Calculated properties

crystal & case & method & remark & oxygen 1s core-level binding energy minus its mean value in the film without defects [eV] \\
\hline
amorphous InGaZnO4 of low density (5.24 g/cm³) & O atom (of a hydroxyl; neighbours Ga at 1.87 Å (which has 4 O), Zn at 2.01 Å (5 O); H at 0.968 Å; 0.97 Å from the defect) at interstitial H (charge -1; as a hydroxyl; nearest metals Ga at 2.4 Å, Zn at 2.5 Å, Ga at 2.6 Å, Zn at 2.6 Å and Zn at 3.0 Å) & HSE06 ΔSCF on r2SCAN geometries & a learned potential made the glass; metals trap two of the electrons, and in HSE06 such forms are almost never as stable as charge +1; includes a lasting rearrangement of the glass; without the cell's charged background, about 0.2 eV higher per unit of positive charge & 0.95 \\